DFT results

Sc8Fe2Ga (C2/m) / DFT (r2SCAN) / N(EF): 0.57 per eV per atom
Rh4AuZnGa2 (#123) / DFT (r2SCAN) / average interband ε₂ between 800 and 2500 nm: 28
Ba5Sm8Mn4O21 (I4/m) / r2SCAN+U / bulk-to-shear modulus ratio: 2.11 / speed of longitudinal sound waves: 5.29 km s⁻¹ / vt: 2.85 km s⁻¹ / average sound velocity: 3.19 km s⁻¹ / Debye temperature: 382 K / amorphous limit of the lattice thermal conductivity: 0.99 W/(m·K)
RbAtF2 (#166) / r2SCAN shifted to the HSE06 gap / no(589 nm): 1.60 / refractive index nc at 589 nm: 1.76
Nd2Cu2Cd (#127) / DFT (r2SCAN) / ΔEf: -0.26 eV per atom
Rb2Zn3F8 (C2/m) / DFT (r2SCAN) / electron DOS mass mde: 0.54 m_0 / conduction-band effective DOS at 300 K: 1e+19 cm⁻³ / E_CB2 − E_CB1: 3.35 eV / hole effective mass mp*: 7.3 m_0 / hole DOS mass mdh: 8.9 m_0 / NV (300 K): 6.7e+20 cm⁻³
C22H18CuN2O18Yb2 (#2) / hybrid DFT (HSE06) / calculated Eg (direct): 3.89 eV
Y2GaSe (R-3m) / DFT (r2SCAN) / atomic volume: 24.8 Å³/atom
MnSnMoO6 (#102) / r2SCAN+U / magnetic moment at the Mn site: 3.44 μ_B / magnetic moment at the Mo site: 0.58 μ_B
Rb3HTe (#221) / r2SCAN+rVV10 / atomic volume: 34.1 Å³/atom
C12H9Cl2N3O4 (#2) / r2SCAN+rVV10 / electron DOS mass mde: 7.3 m_0 / conduction-band effective DOS at 300 K: 5e+20 cm⁻³ / E_CB2 − E_CB1: 0.01 eV / hole effective mass mp*: 5.4 m_0 / hole DOS mass mdh: 10 m_0 / NV (300 K): 8.5e+20 cm⁻³
Zr5Sb3O (#193) / DFT (r2SCAN) / principal EFG component Vzz at the Sb site: 14.5 ×10²¹ V/m² / quadrupole asymmetry parameter for antimony: 0.99 / unsigned quadrupole coupling constant (QCC) of Sb: 190 MHz / position of the highest-frequency peak in the antimony NQR spectrum: 50.4 MHz / principal EFG component Vzz at the O site: 0.21 ×10²¹ V/m² / quadrupole asymmetry parameter for oxygen: 0.00
AgCu3Pd4O12 (#204) / r2SCAN+U / ΔEf: -0.53 eV per atom
AsTeSe2 (#1) / r2SCAN+rVV10 / modulus of rigidity (G): 5.8 GPa / Young modulus: 14.4 GPa / transverse contraction ratio: 0.23 / ρ: 4.70 g/cc / hydrostatic bulk modulus: 7.2 GPa / universal anisotropy index A^U: 4.0
Cr3P (#223) / DFT (r2SCAN) / reflectivity (450 nm): 66 % / reflectivity (550 nm): 63 % / reflectivity (633 nm): 60 % / reflectivity (650 nm): 59 %
Yb2Be2NiSi2O10 (P21/c) / r2SCAN+U / magnetic moment at the Yb site: 0.93 μ_B / magnetic moment at the Ni site: -1.69 μ_B